Computed values

- BaBePH in P3m1: RPA@r2SCAN E_f -0.8 eV per atom
- LiVSeS2 in Cm: HSE06 ⟨dNN⟩ for S 2.167 Å
- zinc-blende cadmium sulphide in F-43m, cubic, strained +4.5% in shear between [110] and [001]: PBEsol computed electronic band gap 0.9 eV [measured: unstrained CdS (sphalerite, F-43m): band gap 2.42 eV (298 K)]
- ZnCuAuPd in Pmmm, orthorhombic: HSE06 computed electronic band gap 0.0 eV
- SbRh3 in Pm-3m, cubic, (001)-plane biaxial strain: +1.2%: PBEsol+SOC lowest optical-branch frequency at the BZ center (negative for an imaginary mode) 113.6 cm⁻¹
- CoRhMo2 in Pmmm, orthorhombic: r²SCAN E_f 0.0 eV per atom
- CsRbLi2Se2 in P4mm: SevenNet-l3i5 (machine-learned potential) bulk modulus B 19 GPa
- ordered AlP0.25As0.75 in R3m, rhombohedral, (0001)-plane biaxial strain: +1%: PBEsol E(ε) − E(0) 2.191 meV per atom, mean in-plane stress σ∥ (positive = tensile) 1.601 GPa
- Bi3SbS4Br4 in P1, triclinic, (100)-plane biaxial strain: +2.4%: r2SCAN+D3(BJ) first-shell Sb bond distance (max.) 2.550 Å, ε⊥ (normal to the (100) plane) -2.106 %
- Li2KCs3P2 in Pm, monoclinic: r²SCAN lowest optical-branch frequency at the BZ center (negative for an imaginary mode) 38.02 cm⁻¹, ε∞ (isotropic average) 5.471, mean long-wavelength refractive index 2.339
- Au2RbCsO4 in Amm2, orthorhombic, under 1 GPa pressure: r²SCAN volume per atom 22 Å^3/atom
- Au2YAs2 in P-3m1, trigonal: WC density of electronic states g(E) within roughly 0.2 eV on either side of the Fermi level 0.310 states/eV per atom
- MnNbTe4 in P2/m, monoclinic, with the lattice vectors of IrMnTe4: rVV10 (remark: without LO-TO splitting) ω_max(Γ) 212 cm⁻¹
- In3BO3 in P63/m, hexagonal: r2SCAN+D3(BJ)-ATM (remark: doubtful: it includes the strain energy of another functional's geometry) E_f -1.5 eV per atom
- AlNiPdHf in P63mc, hexagonal: HSE06 computed electronic band gap 0.0 eV
- AlNiRuNb in P4mm, tetragonal: rSCAN computed electronic band gap 0.0 eV
- K4AgCl5 in R-3m: r²SCAN volume per atom 29 Å^3/atom
- PbZnLi2O4 in I-42m, tetragonal: PBEsol (remark: doubtful) ε∞ (isotropic average) 5.341, lattice thermal conductivity (κxx + κyy + κzz)/3 at 300 K 12.48 W/mK, lattice thermal conductivity κ⊥ (normal to c) at 300 K 15.46 W/mK, lattice thermal conductivity κL along c at 300 K 6.526 W/mK, mean phonon thermal conductivity κph at 300 K, excluding phonon-isotope scattering 12.69 W/mK, mean long-wavelength refractive index 2.311
- BaSr2Lu4O9 in R3: r2SCAN+D3(BJ) me* 0.43 mₑ
- Sn3Si6C in Imm2, orthorhombic, (001)-plane biaxial strain: +2%: r²SCAN (remark: without LO-TO splitting) ω_max(Γ) 468 cm⁻¹
- InGaAlP3 in Imm2: PBEsol bulk modulus B 79 GPa
- CoMnSrP2 in I-4m2, tetragonal: PBEsol density of electronic states g(E) within roughly 0.2 eV on either side of the Fermi level 0.500 states/eV per atom
- Rh2Ta in Cmmm, orthorhombic: r²SCAN density of electronic states g(E) within roughly 0.2 eV on either side of the Fermi level 0.450 states/eV per atom
- GdAuSTe in R-3m: rVV10 E_f -1.1 eV per atom
- wurtzite magnesium telluride in P63mc, hexagonal, strained +4.5% in shear between [11-20] and [0001]: r²SCAN average nearest-neighbor distance 2.791 Å, min. Te–1NN distance 2.791 Å, first-shell Te bond distance (max.) 2.806 Å
- Sc3In2AlN6 in Amm2: BEEF-vdW volume per atom 12 Å^3/atom
- SnGeTiO6 in P312, trigonal: revPBE0 (remark: without LO-TO splitting) ω_max(Γ) 747 cm⁻¹
- InCd2NaSe4 in I-42m, tetragonal: PET-MAD-S 1.6 (machine-learned potential) VRH shear modulus G 10.70 GPa, Young's modulus E in the Hill approximation 29.41 GPa, elastic constant C11 50.88 GPa, elastic constant C12 33.71 GPa, elastic constant C13 35.07 GPa, elastic constant C33 43.52 GPa
- gold(I) fluoride in I4/mmm, tetragonal: rVV10 density of electronic states g(E) within roughly 0.2 eV on either side of the Fermi level 1.100 states/eV per atom, avg. Fermi velocity vF 1.744 10⁵ m/s
- ordered In0.75Ga0.25Sb in I-42m, tetragonal: WC volume per atom 34 Å^3/atom
- MoTa2Nb in Fm-3m, cubic: PBEsol+DMFT largest screened d-shell local moment in the paramagnetic phase 0.151 Bohr magnetons, maximum instantaneous local moment of a d shell 1.748 Bohr magnetons, ratio of the quasiparticle effective mass to the band mass 1.068
- RuTi2 in P-3m1, trigonal: WC E_f -0.5 eV per atom